DFT results

## CH3N(CH3)CH2C(CH3)O adsorbed on δ-Ni2Si(100) (b < a < c setting) with Ni termination
RPBE//rev-vdW-DF2 results
remark: the same calculation in rev-vdW-DF2 missed its lab check
chemisorption or physisorption energy (negative if bound): -0.53 eV
ΔE_form (ref. CH4(g), H2O(g), NH3(g), H2(g)): 5.84 eV

## gaseous GaCl(NMe3), name: chloro(trimethylamine)gallium
ωB97X-D3(BJ) results
Ga–Cl distance: 2.268 angstrom
Ga–N distance: 2.480 angstrom
angle Cl-Ga-N: 89 deg

## Ag (Fm-3m), free-standing 0.24 nm thick (111) film, 1 atomic layer
DFT-r2SCAN results
remark: not checked against measurements
energy per atom relative to the bulk crystal at 0 K: 0.695 eV/atom
excess energy per unit nominal surface area at 0 K: 0.76 J/m²

## low-density amorphous structure of InGaZnO4 at 5.24 grams per cubic centimetre, In atom (neighbours O at 2.01, 2.06, 2.06 and 2.15 Å; nearest metal Zn at 3.00 Å; 5.1 Å from the defect) at an O vacancy (charge +1; the missing O was bonded to 2 Ga and 2 Zn; nearest metals Ga at 1.7 Å, Ga at 1.9 Å, Zn at 2.5 Å, Zn at 3.3 Å and Zn at 3.7 Å)
DFT-r2SCAN results
remark: a learned potential made the glass; this form is never the stable one in HSE06
atomic s spin population ρs in the PAW sphere: 0.005 electrons
p-projected spin density integrated over the atomic PAW sphere: 0.005 electrons
l = 2 spin population in the atom's PAW augmentation sphere: 0.001 electrons

## amorphous In-Ga-Zn-O (In:Ga:Zn = 3:1:2), In atom (bonded to 6 O; 3.53 Å from the defect) at interstitial H (charge -1; as H on metal; nearest metals Zn at 1.7 Å, In at 1.9 Å, In at 2.8 Å, Zn at 3.0 Å and Zn at 3.2 Å)
DFT-r2SCAN results
remark: such values missed their lab check, which had only other elements; a learned potential made the glass; usually not the lowest form at this charge; includes a lasting rearrangement of the glass
¹¹⁵In NMR quadrupolar coupling parameter C_Q: 85 MHz
EFG asymmetry parameter η: 0.67

## the gas-phase dissociative electron attachment e⁻ + CaH2 → CaH + H⁻
B2GP-PLYP-D3(BJ)//ωB97X-D3(BJ) results
remark: not checked against measurements
thermochemical threshold Eth(0 K): 1.89 eV

## Si nitride Si-N scission by HF (Si(NH2)2F-NHSiH3 cluster, aqueous phase), 1 further explicit water, etchant at 1 mol/L, associative path
r2SCAN-D4/SMD//B3LYP-D4 results
remark: this method missed its lab check
ΔG of the reactant complex vs. separated reactants (25 °C): 9.8 kJ mol⁻¹
Gibbs free energy change at 25 °C from the separated reactants to transition state 1 (Si-F bond-forming step): 25.1 kJ mol⁻¹
ΔG of the first intermediate (adduct) vs. separated reactants at 25 °C: -61.0 kJ mol⁻¹
Gibbs energy ΔG at 25 °C of transition state 2 (2 hydrogen transfers) referenced to infinitely separated reactants: 9.3 kJ mol⁻¹
G(INT2, adduct) − G(separated reactants) at 25 °C: -23.3 kJ mol⁻¹
ΔG(separated reactants → Si-N cleavage TS3) at 25 °C: -20.8 kJ mol⁻¹

## bare copper(111), reaction Ru(dmbd)(CO)3 → Ru(dmbd)(CO)2* + CO* (Ru(dmbd)(CO)3 = tricarbonyl(2,3-dimethylbutadiene)ruthenium) at a full inhibitor layer of ethanol (bound by EtOH → C2H5O* + ½ H2; 4.7 per nm²), less one molecule per cell,, A = 1.48 nm², P = 10 Pa
transition-state theory on rev-vdW-DF2//r2SCAN+rVV10 results
remark: not checked against measurements; an unconfirmed saddle; the inhibitors move aside, over an unknown barrier; the top may be a constrained point on the way into the layer; with estimated vibrations
base-10 logarithm of the unimolecular rate constant from the adsorbed state in s⁻¹ at 250 °C: 1.7

## Ta diffusion in bulk hcp Ru
DFT-r2SCAN results
remark: this method missed its lab check
substitutional Ta energy relative to the most stable Ta site there: 0.00 eV
relative energy of the substitutional Ta–vacancy pair on Ru sites, referenced to the most stable Ta state there: 2.72 eV

## extra aluminum atom in phosphosilicate glass with a 1:8 P-to-Si ratio, for q = 0, averaged over cells with only the lowest-energy site of each counted
DD-PBE0 on r2SCAN geometries results
remark: not checked against measurements; the glass is a bond-switching model; charge or spin leaves the guest in some cells
insertion energy relative to an isolated Al atom: -4.76 eV

## silanol-terminated SiO2(101) in the α-cristobalite structure, αOH = 4.9 OH/nm² (single silanols only), reaction O-H* + Ni(acac)2 → O-Ni(acac)* + Hacac (first ligand exchange), in-plane supercell area 1.63 nm²
transition-state theory on rev-vdW-DF2//r2SCAN+rVV10 results
remark: r2SCAN+rVV10 missed its lab check on barriers; a spin crossing wasn't calculated; its electronic state is in doubt; the products lie above the transition state
log10 k (s⁻¹) for barrier crossing from the adsorbed state, 100 °C: -2.4
log10 k (s⁻¹) for barrier crossing from the adsorbed state, 200 °C: 0.8
log10 k (s⁻¹) for barrier crossing from the adsorbed state, 300 °C: 2.9
log10 k (s⁻¹) for barrier crossing from the adsorbed state, 400 °C: 4.4

## interstitially incorporated Ga in H-containing amorphous SiBCN (8% H), averaged over cells with only the lowest-energy site of each counted
DFT-r2SCAN results
remark: not checked against measurements; the glass is a bond-switching model; the guest binds to a flaw of the glass in some cells
(0/+) defect level above the top of the valence band: 1.40 eV

## second transition state in the aqueous cleavage of the Ga-O bond of Ga(OH)2(H2O)-OIn(OH)2(H2O) (a cluster model of an oxide of In, Ga, Zn or Sn, such as IGZO or ITO) by H2O2 (keeping its O-O bond), 3 further explicit waters, etchant at 1 mol/L, a path on which the metal first binds the new group; at this point: Ga-O breaks
ωB97M-V/SMD//B3LYP-D4 results
Wiberg bond index (WBI) for the Ga-O bond to the departing group: 0.15
IAO partial charge of the central Ga: 1.32 e
leaving O atom charge (IAO): -0.87 e

## gas-phase dissociative ionization e⁻ + SiMe3(NCO) → SiMe3⁺ + NCO + 2 e⁻
B2GP-PLYP-D3(BJ)//ωB97X-D3(BJ) results
remark: not checked against measurements
thermochemical threshold Eth(0 K): 11.62 eV

## Mo monomer on W(110) with a quarter of the first-layer atoms replaced by Co
DFT-PBEsol results
remark: the added element's arrangement is assumed
minimum adatom–W distance at the TS of the lowest-barrier hop: 2.32 angstrom
adatom height at the transition state of the easiest hop, relative to the clean surface's outermost atom: 1.86 angstrom
Bader charge in the transition state (TS) of the easiest hop: -0.02 e
abs(ms) of the adatom from Hirshfeld partitioning, saddle point of the lowest-barrier hop: 0.03 μ_B

## freestanding corundum-type Al2O3 (α phase, R-3c) nanosheet with (10-10) faces and a thickness of 4 cation layers, indexed with a = 4.8 Å, b = 4.8 Å, c = 13.0 Å, no adsorbates
r2SCAN+rVV10 results
remark: not checked against measurements; the film left that phase as it relaxed, and what it became depends on the search
average Bader charge on the cations of cation plane 1, counting inwards from the surface (mean of the two sides): 2.49 e
average Bader charge on the cations of cation plane 2, counting inwards from the surface (mean of the two sides): 2.51 e

## Mg and Ti co-doped wurtzite AlN (16.7% and 16.7% of cation sites, respectively), (0001) monodomain film, in-plane biaxial strain +2%, a single quasi-random Al32Mg8Ti8N48 configuration
r2SCAN+rVV10 results
clamped-ion term e33^(0): -0.43 C m⁻²
e33 − e33^(0), with e33^(0) the clamped-ion term: 3.05 C m⁻²
C33 (clamped-ion): 365 GPa

## ε1-Cu3Ge (Pmmn, no. 59), crystal structure from r2SCAN, cell edges a, c, b in order of increasing length
r2SCAN + Boltzmann transport with a constant mean free path results
remark: this method missed its lab check
apparent carrier concentration from the magnitude of the mean Hall coefficient at 295 K: 4.70 ×10²² cm⁻³
ratio of Hall mobility to mean free path (in nm) at 295 K: 1.39 cm²/(V s)

## 180° DW on (010) in o-Hf0.5Zr0.5O2 (Pca21), with the tetragonal pattern reversed and the polar layers in register, which is locally Pbca, cations ordered in planes that alternate along c
LDA on r2SCAN+rVV10 geometries results
remark: not checked against measurements
areal energy density of the domain wall: -33 mJ/m²
energy barrier for rigid translation of the entire wall by one step, O crossing the cation plane: 222.2 mJ/m²

## YTe3 (Cmcm, no. 63), crystal structure from r2SCAN, cell edges a, c, b in order of increasing length
DFT-HSE06 results
remark: without dispersion, so weakly bound layers or chains may lie too far apart
ballistic-limit conductance per cross-sectional area, current crossing the (001) plane: 0.492 ×10¹⁵ S/m²
ballistic-limit conductance per cross-sectional area, current crossing the (100) plane: 0.492 ×10¹⁵ S/m²
ballistic-limit conductance per cross-sectional area, current crossing the (010) plane: 0.0220 ×10¹⁵ S/m²
ballistic-limit conductance per cross-sectional area, current crossing the (110) plane: 0.485 ×10¹⁵ S/m²
ballistic-limit conductance per cross-sectional area, current crossing the (101) plane: 0.411 ×10¹⁵ S/m²
ballistic-limit conductance per cross-sectional area, current crossing the (011) plane: 0.486 ×10¹⁵ S/m²

## gas-phase reaction HfMe4 + NH3 → HfMe3(NH2) + CH4
transition-state theory on CCSD(T)//PBE0-D3(BJ) results
remark: not checked against measurements; the barrier from the reactants' complex may be much higher
base-10 logarithm of the per-molecule reaction rate in s⁻¹ at 200 °C and p(co-reactant) = 100 Pa: -0.8
base-10 logarithm of the per-molecule reaction rate in s⁻¹ at 300 °C and p(co-reactant) = 100 Pa: 0.0
base-10 logarithm of the per-molecule reaction rate in s⁻¹ at 400 °C and p(co-reactant) = 100 Pa: 0.5

## wurtzite AlN with P on 4.17% of the anion sites, stress-free, Al48P2N46 cell, single domain
DFT-PBEsol results
remark: not checked against measurements
second-order elastic constant C11: 358 GPa
second-order elastic constant C12: 133 GPa
second-order elastic constant C13: 101 GPa
second-order elastic constant C33: 344 GPa
second-order elastic constant C44: 104 GPa

## gas-phase reaction TaF5(NHMe2) → TaF5 + HNMe2
a collision-limit estimate on r2SCAN-D4//PBE0-D3(BJ) results
remark: not checked against measurements
log10 of an upper bound on the high-pressure rate constant in s⁻¹ at 200 °C: 3.0
log10 of an upper bound on the high-pressure rate constant in s⁻¹ at 300 °C: 5.7
log10 of an upper bound on the high-pressure rate constant in s⁻¹ at 400 °C: 7.5

## CaTiO3 perovskite (2 Y_Ca + 1 Ca vacancy per 8 f.u.), cell relaxed to zero stress, most favorable configuration found, in space group Pm, pseudocubic coordinate system with a ≤ b ≤ c
DFT (LDA) results
remark: the same calculation in PBEsol on the r2SCAN+rVV10 structure missed its lab check
electronic contribution to the permittivity along a: 6.22
electronic dielectric constant ε∞ along b: 6.03
optical dielectric constant along the c axis: 6.18